cubic BiCs$_{2}$I$_{6}$In in Fm$\bar{3}$m | LC-ωPBE (remark: doubtful: the run may have ended in a false, metastable or unconverged electronic or spin state) | calculated energy band gap: 6.27 eV